Calculated properties

Compound; System; Method; Remark; Minimum bond length from adsorbed-species aluminum to surface ruthenium [Å]; Minimum bond length from adsorbed-species carbon to surface ruthenium [Å]; Minimum bond length from adsorbed-species hydrogen to surface ruthenium [Å]; Minimum bond length from adsorbed-species nitrogen to surface ruthenium [Å]; Intramolecular Al–C bond length of the adsorbed species [Å]; Intramolecular C–H bond length of the adsorbed species [Å]
Al(Me-amd)(CH3)2 adsorbed on Ru(0001); Me-amd: N,N'-dimethylacetamidinate; rev-vdW-DF2; "a bond is so stretched that an adsorbate may be little more than its pieces; some starts fell apart, so it may be short-lived"; 2.50; 2.21; 1.87; 2.12; 1.97; 1.18